r2SCAN gives Ti4SiN2 (Cmcm) an elastic shear modulus of 118 GPa and an E of 297 GPa. r²SCAN+rVV10 gives B14Se5 (P2_1/m) an elastic shear modulus of 63 GPa and an E of 153 GPa. r2SCAN predicts that K3Mg4Ga4(NO)F24·H2O (P1) has an elastic shear modulus of 34 GPa and an E of 83 GPa. r2SCAN gives hexagonal Mn3Sn (P63/mmc) an elastic shear modulus of 48 GPa and an E of 120 GPa. r2SCAN predicts that YVO4 (P21/c) has an elastic shear modulus of 48 GPa and an E of 126 GPa. In the lab, YVO4 (I41/amd) shows a Young's modulus of 133 GPa. r2SCAN gives the strontium bismuth oxide Sr4BiO7 (P2_1) an elastic shear modulus of 41 GPa and an E of 106 GPa. r2SCAN predicts that TiW2Mn2 (R-3m) has an elastic shear modulus of 79 GPa and an E of 202 GPa. r²SCAN+rVV10 predicts that BiSe2 (bismuth diselenide) (C2/m) has an elastic shear modulus of 8 GPa and an E of 22 GPa. r2SCAN gives the vanadium manganese silicide V7Mn8Si (R3m) an elastic shear modulus of 81 GPa and an E of 190 GPa. r²SCAN+U predicts that the potassium iron titanium fluoride KFe5Ti5F36 (P2/m) has an elastic shear modulus of 24 GPa and an E of 54 GPa. r²SCAN+U predicts that the copper molybdenum fluoride CuMoF5 (C2/c) has an elastic shear modulus of 26 GPa and an E of 67 GPa. r²SCAN+rVV10 gives the magnesium palladium telluride MgPdTe (P-43m) an elastic shear modulus of 24 GPa and an E of 65 GPa. r2SCAN predicts that Ti6Cr6Ge3SiSb2 (P21/m) has an elastic shear modulus of 63 GPa and an E of 160 GPa. PBEsol gives the magnesium iron germanide MgFeGe (P4/nmm) an elastic shear modulus of 53 GPa and an E of 134 GPa. r²SCAN+U+rVV10 predicts that MgFe2Si4O12 (P-1) has an elastic shear modulus of 34 GPa and an E of 89 GPa. r2SCAN predicts that TiFeAl (Cmcm) has an elastic shear modulus of 78 GPa and an E of 195 GPa. r2SCAN predicts that chalcopyrite CuGaS2 (I-42d) has an elastic shear modulus of 39 GPa and an E of 103 GPa. r2SCAN predicts that BaRh2Si2 (I4/mmm) has an elastic shear modulus of 52 GPa and an E of 126 GPa. r2SCAN predicts that Ru2FeAl intermetallic (Fm-3m) has an elastic shear modulus of 130 GPa and an E of 329 GPa. r²SCAN+rVV10 predicts that Ag2MgGeTe4 (I-42m) has an elastic shear modulus of 13 GPa and an E of 36 GPa. r²SCAN+rVV10 predicts that VPS3 (R-3) has an elastic shear modulus of 23 GPa and an E of 56 GPa. r2SCAN gives Cr3CAs (Cmcm) an elastic shear modulus of 82 GPa and an E of 197 GPa. r²SCAN+U predicts that Cr5Nb2W2O18 (P-421m) has an elastic shear modulus of 112 GPa and an E of 290 GPa. r2SCAN predicts that InTi4N3 (R-3m) has an elastic shear modulus of 125 GPa and an E of 311 GPa. r2SCAN gives RbTiTe2 (C2/c) an elastic shear modulus of 6 GPa and an E of 16 GPa. r2SCAN gives BaLa3Y2ScHfO12 (P1) an elastic shear modulus of 73 GPa and an E of 190 GPa. r²SCAN+rVV10 predicts that Na6Cd2O2(O2)3 (R3m) has an elastic shear modulus of 28 GPa and an E of 74 GPa. PBEsol gives Co3Ga2 intermetallic (R-3m) an elastic shear modulus of 56 GPa and an E of 153 GPa. r²SCAN+U gives the hafnium tungsten oxide HfW4O12 (P-1) an elastic shear modulus of 67 GPa and an E of 174 GPa. r2SCAN predicts that the lithium barium germanide LiBa2Ge3 (P6/mmm) has an elastic shear modulus of 31 GPa and an E of 74 GPa. r2SCAN predicts that the calcium iron copper arsenide CaFeCuAs2 (P3m1) has an elastic shear modulus of 36 GPa and an E of 93 GPa. r2SCAN gives Mn4GeSi3 (R3) an elastic shear modulus of 100 GPa and an E of 250 GPa.